According to transition-state theory on RPBE with rev-vdW-DF2's prefactor, an isolated Mg adatom on clean, distorted cubic TaN(100) (remark: the same calculation in r2SCAN+rVV10 missed its lab check on barriers; a soft, vacancy-free slab, unlike the real crystal) has a single-path hopping rate in the most favorable direction at 25 °C of 7.1e+07 s⁻¹, a single-path hopping rate in the most favorable direction at 100 °C of 6.3e+08 s⁻¹, a single-path hopping rate in the most favorable direction at 250 °C of 7.7e+09 s⁻¹ and a single-path hopping rate in the most favorable direction at 400 °C of 3.1e+10 s⁻¹. At the transition-state theory on r²SCAN+rVV10 level, a single In atom adsorbed on Al(111) (remark: this method missed its lab check on barriers; only a scale, as the barrier is under 3 kT) shows a single-path hopping rate in the most favorable direction at 25 °C of 2.5e+11 s⁻¹, a single-path hopping rate in the most favorable direction at 100 °C of 3.2e+11 s⁻¹, a single-path hopping rate in the most favorable direction at 250 °C of 4.5e+11 s⁻¹ and a single-path hopping rate in the most favorable direction at 400 °C of 5.4e+11 s⁻¹. At the transition-state theory on r²SCAN+rVV10 level, an isolated gold adatom on the (111) surface of silver subjected to 3% tensile biaxial strain (remark: not checked against measurements; only a scale, as the barrier is under 3 kT) shows a single-path hopping rate in the most favorable direction at 100 °C of 8.4e+10 s⁻¹, a single-path hopping rate in the most favorable direction at 250 °C of 1.8e+11 s⁻¹ and a single-path hopping rate in the most favorable direction at 400 °C of 2.8e+11 s⁻¹. At the transition-state theory on RPBE with r²SCAN+rVV10's prefactor level, a single Au adatom on Au(111) under 3% biaxial tensile strain (remark: not checked against measurements; only a scale, as the barrier is under 3 kT) shows a single-path hopping rate in the most favorable direction at 400 °C of 1.4e+11 s⁻¹. According to transition-state theory on RPBE with r²SCAN+rVV10's prefactor, a single W atom adsorbed on a pseudomorphic Pt bilayer on Ir(111) (remark: not checked against measurements; the added element's arrangement is assumed) has a single-path hopping rate in the most favorable direction at 25 °C of 5.4e+09 s⁻¹, a single-path hopping rate in the most favorable direction at 100 °C of 2.1e+10 s⁻¹ and a single-path hopping rate in the most favorable direction at 250 °C of 9.6e+10 s⁻¹. At the transition-state theory on RPBE with r²SCAN+rVV10's prefactor level, a single Sb atom adsorbed on W(100) (remark: the same calculation in r2SCAN+rVV10 missed its lab check on barriers) shows a single-path hopping rate in the most favorable direction at 25 °C of 1e-05 s⁻¹, a single-path hopping rate in the most favorable direction at 100 °C of 0.034 s⁻¹, a single-path hopping rate in the most favorable direction at 250 °C of 370 s⁻¹ and a single-path hopping rate in the most favorable direction at 400 °C of 63000 s⁻¹. According to transition-state theory on RPBE with PBEsol's prefactor, an individual cobalt atom adsorbed on the (111) surface of rhodium under an equibiaxial compressive strain of 3% (remark: not checked against measurements; only a scale, as the barrier is under 3 kT) has a single-path hopping rate in the most favorable direction at 250 °C of 1.6e+11 s⁻¹ and a single-path hopping rate in the most favorable direction at 400 °C of 2.9e+11 s⁻¹.